Computed values

[vdW-DF3-opt2] BiNaTeS (No. 160): V/N = 27.8 A^3/atom
[r²SCAN+rVV10, for the best-conducting or the mean polarisation] Cd2Hf3B4 (No. 164): lowest plasmon excitation energy (polarization-averaged or polarized along the best-conducting direction) = 18.50 eV
[r2SCAN] Ta4FeP (P4/mcc): V/N = 15.6 A^3/atom
[optB86b-vdW] InOBr (No. 59): V/N = 21.6 A^3/atom